In-Ga-O in the amorphous phase (In:Ga at. ratio 2:1), O atom (bonded to 2 In and 2 Ga; 3.03 Å from the defect) at an O vacancy (charge +2; the missing O was bonded to 1 In and 2 Ga; nearest metals Ga at 2.1 Å, In at 2.4 Å, Ga at 2.6 Å, In at 3.3 Å and In at 3.3 Å) / HSE06 on r2SCAN geometries (remark: such values missed their lab check; a learned potential made the glass) / quadrupole coupling C_Q of ¹⁷O 2.06 MHz
Ir (space group Fm-3m), free-standing 1.24 nm diameter [110] nanowire, periodic cell of 23 atoms, current parallel to the wire, at 300 K / PBEsol + non-self-consistent spin-orbit coupling on rescaled r2SCAN geometries (remark: not checked against measurements; functionals differ widely on its moments; its moments gain little, and may vanish with more k-points) / ballistic conductance (Fermi level shifted by -0.2 eV) 20.6 G₀ / ballistic conductance (Fermi level shifted by -0.1 eV) 21.9 G₀ / ballistic conductance (Fermi level shifted by +0.1 eV) 21.0 G₀ / ballistic conductance (Fermi level shifted by +0.2 eV) 22.2 G₀
interstitial Li atom in sp²-bonded a-BN, charge state +1, averaged over cells / HSE06 on r2SCAN geometries (remark: not checked against measurements; the glass is a bond-switching model) / barrier to migrate 10 Å from its lowest site 1.48 eV
amorphous indium gallium zinc oxide with an atomic ratio of In:Ga:Zn = 1:3:2, O atom (bonded to 1 In, 1 Ga and 2 Zn; 2.70 Å from the defect) at interstitial H (charge -1; as H on metal; nearest metals Zn at 1.9 Å, In at 1.9 Å, Ga at 2.6 Å, In at 2.8 Å and Zn at 2.8 Å) / HSE06 on r2SCAN geometries (remark: such values missed their lab check; a learned potential made the glass; usually not the lowest form at this charge; includes a lasting rearrangement of the glass) / quadrupole coupling C_Q of ¹⁷O 1.30 MHz